DFT results

According to HSE, n-type conduction in orthorhombic dysprosium trichloride (DyCl₃) (Cmcm) has a Seebeck coefficient at 300 K (doping 1e+18 per cm³) of -506 μV/K, a Seebeck coefficient at 300 K (doping 1e+19 per cm³) of -310 μV/K, a Seebeck coefficient at 300 K (doping 1e+20 per cm³) of -133 μV/K and a Seebeck coefficient at 300 K (doping 1e+21 per cm³) of -35 μV/K.